Computed values

formula & symmetry & system & functional & total spin magnetic moment of the cell [μ_B] & maximum site-projected spin moment [μ_B] \\
\hline
CdHgZnS₃ & #156 & Mn_Zn center, under +2% of biaxial strain in the (0001) plane (on the ordered crystal's own axes), 1 in 4 & PBE & 5 & 4.104 \\
antifluorite Rb₂S & #225 & V_Rb⁰ center, 24-atom cell & AM05 & 0.998 & 0.137 \\